First-principles data

With r2SCAN, from the optical spectrum, we obtain for Sr8MnGe (space group P4/nmm) (wavelength: 555, thickness: 10) a free-carrier plasma energy of 1.29 eV.

With r2SCAN+rVV10, from the optical spectrum, we obtain for rhombohedral Th2SCl2 (space group R-3m) a free-carrier plasma energy of 3.66 eV.

With r2SCAN, from the optical spectrum, we obtain for LaPtAl3 (space group I4mm) a free-carrier plasma energy of 4.46 eV.

Calculations on tetragonal KSr2Ta3O9 (space group P4/mmm) with r2SCAN, from the optical spectrum yield a free-carrier plasma energy of 4.19 eV.

With PBEsol, from the optical spectrum, we obtain for tetragonal Na2Au2Zn (space group I4/mmm) (wavelength: 633, thickness: 10) a free-carrier plasma energy of 6.66 eV.

Calculations on hexagonal Li3Ge (space group P6_3/mcm) with r2SCAN, from the optical spectrum yield a free-carrier plasma energy of 4.69 eV.

Calculations on orthorhombic NaLi2Ba3Ag2Po2Te6 (space group Cmm2) with r2SCAN+rVV10, from the optical spectrum yield a free-carrier plasma energy of 4.68 eV.

Calculations on orthorhombic LiCuSi (space group Pnma) with r2SCAN, from the optical spectrum yield a free-carrier plasma energy of 5.20 eV.

With r2SCAN, from the optical spectrum, we obtain for orthorhombic CaMoO3 a free-carrier plasma energy of 2.34 eV.

With r2SCAN+rVV10, from the optical spectrum, we obtain for orthorhombic Bi8Te (space group Pnma) (wavelength: 633, thickness: 10) a free-carrier plasma energy of 1.29 eV.

With r2SCAN+rVV10, from the optical spectrum, we obtain for trigonal Mg2ScS3 (space group P-3m1) a free-carrier plasma energy of 3.22 eV.

With r2SCAN, from the optical spectrum, we obtain for orthorhombic NdTa2O6 (space group Pmma) a free-carrier plasma energy of 2.75 eV.

With r2SCAN, from the optical spectrum, we obtain for Ca2Al3Zr14N19 (space group R3m) a free-carrier plasma energy of 1.52 eV.

With PBEsol, from the optical spectrum, we obtain for tetragonal PbCuOSe (space group P4/nmm) (wavelength: 555, thickness: 200) a free-carrier plasma energy of 3.09 eV.

With r2SCAN, from the optical spectrum, we obtain for hexagonal Hf2TaN3 (space group P6_3/mmc) a free-carrier plasma energy of 3.75 eV.

Calculations on monoclinic Y2Sc3O7 (space group C2/m) with r2SCAN, from the optical spectrum yield a free-carrier plasma energy of 2.50 eV.

Calculations on cubic PtGaAl (space group F-43m) with r2SCAN, from the optical spectrum yield a free-carrier plasma energy of 8.34 eV.

Calculations on tetragonal KNaCaCuO2 (space group I-4m2) with r2SCAN, from the optical spectrum yield a free-carrier plasma energy of 2.57 eV.

Calculations on orthorhombic Pd2CuZn2Al (space group Pmc2_1) with r2SCAN, from the optical spectrum yield a free-carrier plasma energy of 7.13 eV.

Calculations on YMg2Zr5CN7 (space group I4mm) with r2SCAN, from the optical spectrum yield a free-carrier plasma energy of 4.74 eV.

Calculations on tetragonal K2MgSb (space group P4/nmm) with r2SCAN, from the optical spectrum yield a free-carrier plasma energy of 2.13 eV.

With r2SCAN, from the optical spectrum, we obtain for rutile-type TaO2 a free-carrier plasma energy of 4.96 eV.

With r2SCAN, from the optical spectrum, we obtain for cubic ScZr6N8 (space group Fm-3m) a free-carrier plasma energy of 5.44 eV.

With r2SCAN, from the optical spectrum, we obtain for tetragonal Sc2Ta2C3N (space group I4/mmm) a free-carrier plasma energy of 4.94 eV.